When the ligand transfer F* + Ga(NMe2)3 → NMe2* + GaF(NMe2)2, which hands NMe2 to a top Si atom (originally bonded to 3 O and 1 F) on α-cristobalite SiO2(101) with 4.9 F per nm² (1.63 nm² cell) is calculated with ωB97M-V//r²SCAN+rVV10 (remark: r2SCAN+rVV10 missed its lab check on barriers; a lower path may exist), the Ea from the adsorbed state is 0.36 eV, the TS energy relative to separated reactants is -0.36 eV, the reverse barrier from the adsorbed products is 0.45 eV and the overall activation energy with desorption included, taken as the largest climb from any state to a later one is 0.71 eV.